Formula  Case  Theory  Remark  Result
the reaction Mo(OH)* → Mo* + OH* on Mo(321)  -  r2SCAN+rVV10//rev-vdW-DF2  the same calculation in rev-vdW-DF2 missed its lab check  transition-state energy relative to the adsorbed reactant 0.52 eV
reaction Ru(PhEt)(chd)* → Ru(cyclo[CH2CHCHCHCHCH])(PhEt)* + H* on Ru(0001) precovered with 0.6 PhEt per nm²  1.59 nm² cell, PhEt: ethylbenzene, chd: 1,3-cyclohexadiene  optB88-vdW//rev-vdW-DF2  the same calculation in rev-vdW-DF2 missed its lab check on clean surfaces' barriers  transition-state energy relative to the adsorbed reactant 0.89 eV; change in apparent activation energy relative to the clean surface, both measured from the gas phase 0.09 eV